DFT results

Formula	Symmetry	Functional	Result
Al$_8$Fe$_2$La	No. 55	r2SCAN	mean Bader charge (La) 1.21 e; mean Bader charge (Fe) -3.97 e; mean Bader charge (Al) 0.84 e
Br$_6$Pb$_5$S$_2$	No. 12	r2SCAN+rVV10	mean Bader charge (Pb) 1.14 e; mean Bader charge (S) -0.93 e; mean Bader charge (Br) -0.64 e
MgPt$_5$Ta$_4$	No. 123	r2SCAN	mean Bader charge (Mg) 1.60 e; mean Bader charge (Ta) 1.20 e; mean Bader charge (Pt) -1.28 e
F$_4$NaSb	No. 14	r2SCAN+rVV10	mean Bader charge (Na) 0.91 e; mean Bader charge (Sb) 2.22 e; mean Bader charge (F) -0.78 e
CaF$_8$Ra$_3$	No. 139	r2SCAN	mean Bader charge (Ra) 1.74 e; mean Bader charge (Ca) 1.73 e; mean Bader charge (F) -0.87 e
La$_4$S$_2$SbSi	No. 10	r2SCAN+rVV10	mean Bader charge (La) 1.60 e; mean Bader charge (Si) -1.86 e; mean Bader charge (Sb) -1.61 e; mean Bader charge (S) -1.46 e
Li$_3$Cm(BO$_3$)$_2$	No. 14	r2SCAN	mean Bader charge (Li) 0.90 e; mean Bader charge (Cm) 2.16 e; mean Bader charge (B) 2.40 e; mean Bader charge (O) -1.61 e
Ba$_2$Nb$_5$O$_{15}$Sr	No. 127	r2SCAN	mean Bader charge (Ba) 1.66 e; mean Bader charge (Sr) 1.64 e; mean Bader charge (Nb) 2.84 e; mean Bader charge (O) -1.28 e
F$_2$O$_2$Se$_2$	No. 5	r2SCAN+rVV10	mean Bader charge (Se) 1.66 e; mean Bader charge (O) -1.02 e; mean Bader charge (F) -0.64 e
N$_4$ScTi$_5$	No. 12	r2SCAN	mean Bader charge (Sc) 1.72 e; mean Bader charge (Ti) 1.19 e; mean Bader charge (N) -1.92 e
GeHf$_5$Sn$_3$	No. 193	r2SCAN	mean Bader charge (Hf) 1.18 e; mean Bader charge (Sn) -1.49 e; mean Bader charge (Ge) -1.42 e
Hf$_2$In$_3$Sc$_3$	No. 71	r2SCAN	mean Bader charge (Sc) 1.34 e; mean Bader charge (Hf) 0.06 e; mean Bader charge (In) -1.38 e
Cl$_6$CsTcTl	No. 163	r2SCAN+rVV10	mean Bader charge (Cs) 0.89 e; mean Bader charge (Tl) 0.79 e; mean Bader charge (Tc) 1.74 e; mean Bader charge (Cl) -0.57 e
CaGeO2(OH)2	Cc	r2SCAN	mean Bader charge (Ca) 1.66 e; mean Bader charge (Ge) 2.43 e; mean Bader charge (O) -1.34 e; mean Bader charge (H) 0.63 e
C$_6$H$_8$Cl$_2$N$_2$Pt	No. 13	r2SCAN+rVV10	mean Bader charge (N) -1.08 e; mean Bader charge (H) 0.26 e; mean Bader charge (Pt) 0.66 e; mean Bader charge (C) 0.10 e; mean Bader charge (Cl) -0.58 e
AgPd$_3$Sr$_6$	No. 11	r2SCAN	mean Bader charge (Sr) 1.15 e; mean Bader charge (Pd) -1.82 e; mean Bader charge (Ag) -1.46 e